Simulation summary

orthorhombic Sc$_3$Fe$_2$Ga$_6$ (space group Pnma, no. 62); r²SCAN; Sc 3d projected DOS at the Fermi level (states/eV per Sc atom) 0.62; Fe 3d projected DOS at the Fermi level (states/eV per Fe atom) 0.74; Ga 4s projected DOS at the Fermi level (states/eV per Ga atom) 0.024; Ga 4p projected DOS at the Fermi level (states/eV per Ga atom) 0.20
tetragonal Sr$_2$PtZn$_3$Ga$_4$ (space group P$\bar{4}$m2, no. 115); r²SCAN; Sr 4d projected DOS at the Fermi level (states/eV per Sr atom) 0.51; Pt 5d projected DOS at the Fermi level (states/eV per Pt atom) 0.37; Zn 3d projected DOS at the Fermi level (states/eV per Zn atom) 0.014; Ga 4s projected DOS at the Fermi level (states/eV per Ga atom) 0.061; Ga 4p projected DOS at the Fermi level (states/eV per Ga atom) 0.49
tetragonal V$_3$CoNi$_2$ (space group P4/mmm, no. 123); r²SCAN; V 3d projected DOS at the Fermi level (states/eV per V atom) 1.19; Co 3d projected DOS at the Fermi level (states/eV per Co atom) 0.63; Ni 3d projected DOS at the Fermi level (states/eV per Ni atom) 0.51
Mn6Ga5Al (space group Cmmm); r²SCAN; Mn 3d projected DOS at the Fermi level (states/eV per Mn atom) 0.40; Ga 4s projected DOS at the Fermi level (states/eV per Ga atom) 0.007; Ga 4p projected DOS at the Fermi level (states/eV per Ga atom) 0.19; Al 3p projected DOS at the Fermi level (states/eV per Al atom) 0.17
monoclinic NaTa$_2$Te$_4$ (space group C2/m, no. 12); r2SCAN+rVV10; Ta 5d projected DOS at the Fermi level (states/eV per Ta atom) 0.83; Te 5s projected DOS at the Fermi level (states/eV per Te atom) 0.006; Te 5p projected DOS at the Fermi level (states/eV per Te atom) 0.21
Ba2GaBi3 (space group Pmm2); r2SCAN+rVV10; Ba 5d projected DOS at the Fermi level (states/eV per Ba atom) 0.36; Ga 4s projected DOS at the Fermi level (states/eV per Ga atom) 0.064; Ga 4p projected DOS at the Fermi level (states/eV per Ga atom) 0.44; Bi 6s projected DOS at the Fermi level (states/eV per Bi atom) 0.040; Bi 6p projected DOS at the Fermi level (states/eV per Bi atom) 0.48
hexagonal LiMgCd$_6$ (space group P$\bar{6}$m2, no. 187); r²SCAN; Cd 4d projected DOS at the Fermi level (states/eV per Cd atom) 0.004
rhombohedral BaMg$_2$AgAu$_4$ (space group R$\bar{3}$m, no. 166); r²SCAN; Ba 5d projected DOS at the Fermi level (states/eV per Ba atom) 0.53; Ag 4d projected DOS at the Fermi level (states/eV per Ag atom) 0.026; Au 5d projected DOS at the Fermi level (states/eV per Au atom) 0.041
tetragonal La$_2$GaTe (space group P4/mmm, no. 123); r2SCAN+rVV10; La 5d projected DOS at the Fermi level (states/eV per La atom) 0.77; La 4f projected DOS at the Fermi level (states/eV per La atom) 0.087; Ga 4s projected DOS at the Fermi level (states/eV per Ga atom) 0.010; Ga 4p projected DOS at the Fermi level (states/eV per Ga atom) 1.15; Te 5s projected DOS at the Fermi level (states/eV per Te atom) 0.002; Te 5p projected DOS at the Fermi level (states/eV per Te atom) 0.044
monoclinic Y$_3$CuZn$_3$ (space group C2/m, no. 12); r²SCAN; Y 4d projected DOS at the Fermi level (states/eV per Y atom) 0.94; Cu 3d projected DOS at the Fermi level (states/eV per Cu atom) 0.084; Zn 3d projected DOS at the Fermi level (states/eV per Zn atom) 0.011
cubic Zr$_6$Ru$_7$Ga$_{16}$ (space group Fm$\bar{3}$m, no. 225); r²SCAN; Zr 4d projected DOS at the Fermi level (states/eV per Zr atom) 0.77; Ru 4d projected DOS at the Fermi level (states/eV per Ru atom) 0.55; Ga 4s projected DOS at the Fermi level (states/eV per Ga atom) 0.045; Ga 4p projected DOS at the Fermi level (states/eV per Ga atom) 0.16
monoclinic Y$_6$CTe$_2$ (space group P2$_1$/c, no. 14); r2SCAN+rVV10; Y 4d projected DOS at the Fermi level (states/eV per Y atom) 0.94; C 2p projected DOS at the Fermi level (states/eV per C atom) 0.19; Te 5s projected DOS at the Fermi level (states/eV per Te atom) 0.007; Te 5p projected DOS at the Fermi level (states/eV per Te atom) 0.053
orthorhombic Zr$_3$PbO (space group Cmcm, no. 63); r²SCAN; Zr 4d projected DOS at the Fermi level (states/eV per Zr atom) 0.98; Pb 6s projected DOS at the Fermi level (states/eV per Pb atom) 0.022; Pb 6p projected DOS at the Fermi level (states/eV per Pb atom) 0.22; O 2p projected DOS at the Fermi level (states/eV per O atom) 0.11
orthorhombic MgZrZnGa (space group Pmmm, no. 47); r²SCAN; Zr 4d projected DOS at the Fermi level (states/eV per Zr atom) 0.99; Zn 3d projected DOS at the Fermi level (states/eV per Zn atom) 0.010; Ga 4s projected DOS at the Fermi level (states/eV per Ga atom) 0.004; Ga 4p projected DOS at the Fermi level (states/eV per Ga atom) 0.15
hexagonal Sc$_3$Ir$_2$PdAl$_3$ (space group P$\bar{6}$2m, no. 189); r²SCAN; Sc 3d projected DOS at the Fermi level (states/eV per Sc atom) 0.77; Ir 5d projected DOS at the Fermi level (states/eV per Ir atom) 0.39; Pd 4d projected DOS at the Fermi level (states/eV per Pd atom) 0.15; Al 3p projected DOS at the Fermi level (states/eV per Al atom) 0.45
orthorhombic Au$_2$ZnAl$_2$ (space group Pmmn, no. 59); r²SCAN; Au 5d projected DOS at the Fermi level (states/eV per Au atom) 0.060; Zn 3d projected DOS at the Fermi level (states/eV per Zn atom) 0.007; Al 3p projected DOS at the Fermi level (states/eV per Al atom) 0.32